Computed values

RPBE predicts that Si_Co substitutional defect at the coincidence-site interface of B20-type CoSi(001) and Ti-terminated TiN(111) (one antisite atom per 1.15 nm², matched at 6:15 surface cells, rotated by 0°, TiN strained by 1.5% and -2.4%) (remark: the same calculation in r2SCAN missed its lab check; an idealized interface, with no sites tried inside the TiN; the interface was relaxed in a higher electronic state; the conductor would break within itself first) has a Rice–Wang cohesion change ΔW_sep per antisite atom on the TiN fracture surface (negative means embrittling, positive means strengthening) of -0.62 eV.
PBEsol predicts that Ti substituting for Si at the coincidence interface of C54 TiSi2(001) with N-terminated TiN(111) (one antisite atom per 1.38 nm², matched at 7:19 surface cells, rotated by 4.2°, TiN strained by -3.1% and -3.6%, with a the shortest axis and c the longest) (remark: the same calculation in r2SCAN missed its lab check; an idealized interface, with no sites tried inside the TiN; the fracture surfaces are metastable; the conductor would break within itself first) has a Rice–Wang cohesion change ΔW_sep per antisite atom on the TiN fracture surface (negative means embrittling, positive means strengthening) of -2.18 eV.